DFT results

According to DFT-PBEsol, the neutral point defect V_{Cu} (site 1 of 3) in Ba2Cu4GeSb3 in P-4m2, #115 (30-atom cell) has a density of states within about 0.4 eV of the Fermi level of 0.384 states/eV per atom. At the DFT-PBEsol level, PtAg2Cu4 in R3m, #160 shows a theoretical band gap of 0.00 eV. According to DFT-PBEsol, the Pb2STe (11-20) surface in R3m, #160 (12.8 Å film) has an electron affinity of 3.51 eV. At the DFT-PBEsol level, the Ba6CaMg (100) surface in I4/mmm, #139 (15.9 Å film) shows a theoretical band gap of 0.00 eV. At the DFT-r2SCAN level, the neutral point defect Pd_{Co} in Co3PdNi3 in R3, #146 (28-atom cell) shows a density of states within about 0.4 eV of the Fermi level of 0.957 states/eV per atom, a spin polarisation near the Fermi level of -73.24 %, a net spin moment of the cell of 30.89 μB and a largest spin moment on one atom of 2.041 μB. According to DFT-HSE06, a thin film exposing the (110) face of K2CuO2 (about 11 Å thick (on the ordered crystal's own axes), with Co for the outermost Cu) has a net moment of 0.40 μB/atom. At the r2SCAN+SOC level, the Mg2ZrIr3 (010) surface in Cmmm, #65 (6.7 Å film) shows a surface energy of 2.25 J/m2. At the DFT-r2SCAN level, Ag4ZnCdAl2Te8 in C2 shows a density of states within about 0.4 eV of the Fermi level of 0.513 states/eV per atom and an energy of mixing from Ag2ZnAlTe4 and Ag2CdAlTe4 in the I-4 structure of 1.494 meV/atom.